First-principles data

formula; space group; system; functional; remark; result
FeAu₄; -; (101)-oriented film, about 8 Å thick ({551} on the underlying cubic axes), with Ag for the outermost Au; DFT-PBEsol; -; "DOS within ~0.2 eV of EF 0.646 states/eV per atom; spin polarization P close to the Fermi level -43.21 %; maximum local spin moment 3.009 μB"
MnCoAlB2; Amm2; (010) surface, 8.7 Å film; DFT-PBEsol; -; DOS within ~0.2 eV of EF 0.689 states/eV per atom
TiNi₂Sn (110) surface; Fm-3m; 6.4 Å film; r²SCAN+rVV10; -; DOS within ~0.2 eV of EF 0.905 states/eV per atom
Pt2Pd3Zn2; -; (100) film, about 13 Å thick (on the ordered crystal's own axes), with Cu for the outermost Pd; DFT-PBEsol; -; DOS within ~0.2 eV of EF 0.577 states/eV per atom
TiNbO4; Pmma; (100) surface, 3.9 Å film; DFT (LDA); -; "DOS within ~0.2 eV of EF 0.581 states/eV per atom; spin polarization P close to the Fermi level -9.63 %; maximum local spin moment 0.311 μB"
Ba₂Sr₃Pd (100) surface; Immm; 8.8 Å film; r²SCAN+SOC; -; DOS within ~0.2 eV of EF 0.955 states/eV per atom
SbVO₄ (001) surface; P2₁/c; 7.7 Å film; DFT-PBEsol; not the ground state; "DOS within ~0.2 eV of EF 0.346 states/eV per atom; spin polarization P close to the Fermi level 86.50 %; maximum local spin moment 1.074 μB"
Np (neptunium); P4/nmm; (100)-oriented surface, 4.6 Å film; DFT-HSE06; -; DOS within ~0.2 eV of EF 1.425 states/eV per atom
Ca₂RhZn₃; -; (10-10)-oriented film, about 9 Å thick (on the ordered crystal's own axes), with Sr for the outermost Ca; DFT-r2SCAN; -; DOS within ~0.2 eV of EF 0.530 states/eV per atom
Au₈Ag (110) surface; I4/mmm; 18.3 Å film; MS0; doubtful; DOS within ~0.2 eV of EF 0.255 states/eV per atom
NbRhNi; Amm2; (010) surface, 7.2 Å film; HSEsol; -; DOS within ~0.2 eV of EF 0.650 states/eV per atom
ZrSeTe; P2₁/m; -; OFR2; -; DOS within ~0.2 eV of EF 0.115 states/eV per atom
1T-niobium ditelluride; -; -; rVV10; -; "DOS within ~0.2 eV of EF 0.707 states/eV per atom; mean Fermi velocity ⟨vF⟩ 4.153 10⁵ m/s"
Mg6Pd5Sn; Immm; (001) surface, 13.3 Å film; DFT-PBEsol; doubtful; DOS within ~0.2 eV of EF 0.364 states/eV per atom
ordered Ga₀.₅Al₀.₅As (11-20) surface; P-3m1; 11.2 Å film; DFT-PBEsol; -; DOS within ~0.2 eV of EF 0.311 states/eV per atom
IrRh₈ (001) surface; I4/mmm; 5.7 Å film; DFT-HSE06; -; DOS within ~0.2 eV of EF 0.941 states/eV per atom
Zr₄NbPd₃; -; (110)-oriented film, about 7 Å thick, with Ag for the outermost Pd; DFT-PBEsol; -; DOS within ~0.2 eV of EF 1.258 states/eV per atom
YSc₅S₆ (010) surface; C2/m; 5.5 Å film; DFT-HSE06; -; DOS within ~0.2 eV of EF 0.332 states/eV per atom
Sc₄Pd₂AuIn; R-3m; -; DFT-HSE06; -; DOS within ~0.2 eV of EF 0.529 states/eV per atom
Hf2Au3; P4/nmm; (100) surface, 5.3 Å film; DFT-r2SCAN; -; DOS within ~0.2 eV of EF 0.691 states/eV per atom
Mg5Rh4In; P4/mmm; (110) surface, 4.4 Å film; DFT-PBEsol; -; DOS within ~0.2 eV of EF 1.310 states/eV per atom
Ni₆Zn₂N (111) surface; Fm-3m; 16.6 Å film; DFT-PBEsol; -; DOS within ~0.2 eV of EF 0.521 states/eV per atom
MoFe₄ (101) surface; I4/m; 7.9 Å film; DFT-r2SCAN; doubtful; "DOS within ~0.2 eV of EF 0.631 states/eV per atom; spin polarization P close to the Fermi level 1.62 %; maximum local spin moment 2.975 μB"
Y₂Cu₂O₅; C2/m; -; DFT (LDA); -; DOS within ~0.2 eV of EF 0.298 states/eV per atom